Calculated properties

CuMgO2 (Cmmm, No. 65) | r2SCAN+U | average volume of copper atoms by Bader partitioning 11.5 Å3 | average volume of magnesium atoms by Bader partitioning 4.6 Å3 | average volume of oxygen atoms by Bader partitioning 12.8 Å3